Computed values

compound; symmetry; case; functional; result
W2Al; I4/mmm; (110) surface; r²SCAN; work function 5.04 eV
(011)-oriented CHf₃Si surface; Cmcm; -; r²SCAN; surface energy 2.21 J/m2
CoGe₂MgO₆; C2/c; -; r2SCAN+U; "density 4.91 g/cm³; energy above competing phases 8 meV/atom"
SiTeS; C2/m; -; HSE; theoretical least direct gap 2.32 eV
tricadmium silicate; P4̄3m; -; HSE; theoretical least direct gap 2.62 eV
Pb₃Rh₂; R3̄c; -; the RPA on formation and cohesion (on r2SCAN's orbitals); "cohesive energy by the RPA 4.10 eV per atom; formation energy by the RPA -0.04 eV per atom"
Co₂GaTa; Fm3̄m; j: 1.1, double counting: fixed, bands: r2scan, kelvin: 600; r2SCAN+DMFT at 600 K with J = 1.1 eV and a fixed double counting, paramagnetic; "paramagnet's gap by DMFT 0.0 eV; paramagnet's largest lasting local moment along one axis by DMFT 0.52 μB; largest instantaneous local moment along one axis by DMFT 1.47 μB"
MgHgCd2Se4; I-42m; -; r2SCAN+rVV10; bulk modulus 53 GPa
MnNi₇; Fm3̄m; -; r²SCAN; "density 8.92 g/cm³; energy above competing phases 17 meV/atom; cohesive energy 4.56 eV/atom; states at Fermi level 0.92 per eV per atom"
K-phase NO₂SiY; C2/c; -; HSE; "theoretical least direct gap 5.78 eV; theoretical band gap with spin-orbit coupling 5.77 eV"
HfCo2B2; I4/mmm; -; the RPA on the volume (on r2SCAN's orbitals); volume by the RPA 10.12 Å³ per atom
AlCdSbSe; R3m; -; AFQMC on cohesion (against r2SCAN); correction by AFQMC to the cohesive energy 0.08 eV per atom
Ba3PbCl4F4; P4mm; -; derived from G₀W₀@HSE06; widening of HSE06's gap by G0W0 1.77 eV
(011̄)-oriented Al₁₃Mn₂ surface; P1̄; -; r²SCAN; surface energy 1.13 J/m2
Rh2Zn5; R-3m; -; r²SCAN; "shear modulus 53 GPa; Young's modulus 139 GPa"
PbTiO4; I41md; -; r2SCAN+U; "shear modulus 67 GPa; Young's modulus 179 GPa"
Rb2Ba(CO3)2; R-3m; -; the RPA on formation and cohesion (on r2SCAN's orbitals); formation energy by the RPA -2.13 eV per atom
Ni4SnSb12; Im-3; -; HSE; theoretical band gap 0.00 eV
Fe₇Ga₃; C2/m; -; r²SCAN; magnetic moment 1.77 μB/atom
Cu₄MnSe₄; C2/m; -; r²SCAN; theoretical band gap 0.00 eV
AsSY; P4/nmm; -; r2SCAN+rVV10; formation energy -1.82 eV/atom
Se₅Ti; Cmcm; -; r²SCAN; magnetic moment 0.00 μB/atom
Ta5Ge3; I4/mcm; -; r²SCAN; formation energy -0.42 eV/atom
(101̄0)-oriented NiAs-type scandium monotelluride surface; -; -; r²SCAN; surface energy 0.64 J/m2